Task: estimate the DFT-PBE result for K4Li2AsP (Amm2) (-3% biaxial strain in the (001) plane).
Answer: longest Li bond length in the first coordination shell 2.487 Å and out-of-plane strain ε⊥ for the (001) orientation 2.057 %

Q: What does DFT-PBEsol give for CrLiS2 (C2/m, No. 12) (under uniaxial strain of +1% in the [001] direction)?
A: The longest Li bond length in the first coordination shell is 2.579 Å and the average transverse strain is -0.167 %.

Q: What does DFT-PBEsol give for Li5SbO5 (C2/m, No. 12) (under uniaxial strain of +3% in the [001] direction)?
A: The longest Li bond length in the first coordination shell is 2.236 Å and the average transverse strain is -0.445 %.

Q: What does DFT-PBEsol give for Li2HOCl (Pnma)?
A: The longest Li bond length in the first coordination shell is 1.929 Å.

Task: estimate the DFT-PBE result for LiCsH4SO5 (Cm, No. 8) (ε_biax = +3% in the (001) plane).
Answer: longest Li bond length in the first coordination shell 2.036 Å and out-of-plane strain ε⊥ for the (001) orientation -2.479 %

Task: estimate the DFT-PBEsol result for LiScAs2O7 (C2) (-1.2% uniaxial strain along [100]).
Answer: longest Li bond length in the first coordination shell 2.166 Å and average transverse strain 0.303 %

Task: estimate the DFT-PBEsol result for CuLiO2 (C2/m, No. 12) (at 5 GPa).
Answer: longest Li bond length in the first coordination shell 2.076 Å and (V − V0)/V0 -5.713 %

Q: What does DFT (LDA) give for Ag2Li (P2/m, No. 10) (under uniaxial strain of +1% in the [010] direction)?
A: The longest Li bond length in the first coordination shell is 3.148 Å and the average transverse strain is -0.514 %.

Task: estimate the DFT-PBEsol result for SnLi4SiP4 (Amm2, No. 38) (at 3 GPa).
Answer: longest Li bond length in the first coordination shell 2.548 Å and (V − V0)/V0 -6.450 %

Task: estimate the DFT-PBEsol result for AgLiSe (P21, No. 4) (ε_biax = +1.5% in the (001) plane).
Answer: longest Li bond length in the first coordination shell 3.455 Å and out-of-plane strain ε⊥ for the (001) orientation -1.469 %

Task: estimate the DFT-PBEsol result for LiTaO3 (lithium metatantalate) (Cmcm, No. 63) (ε_biax = -3% in the (100) plane).
Answer: longest Li bond length in the first coordination shell 2.112 Å and out-of-plane strain ε⊥ for the (100) orientation 2.640 %

Q: What does DFT-PBEsol give for CdLi3Na3Br8 (C2/m, No. 12) (ε_biax = +1.5% in the (100) plane)?
A: The longest Li bond length in the first coordination shell is 2.894 Å and the out-of-plane strain ε⊥ for the (100) orientation is -1.012 %.